formula & theory & remark & log10 k_fwd (s⁻¹) at 200 °C & log10 k_fwd (s⁻¹) at 300 °C & log10 k_fwd (s⁻¹) at 400 °C & base-10 logarithm of the per-site reverse rate constant in s⁻¹ at 300 °C and unit coverages \\
\hline
PF2O* → PFO* + F* on Rh(211) & harmonic transition-state theory on optB88-vdW//rev-vdW-DF2 & the same calculation in rev-vdW-DF2 missed its lab check on barriers & 3.7 & 5.3 & 6.4 & 4.8 \\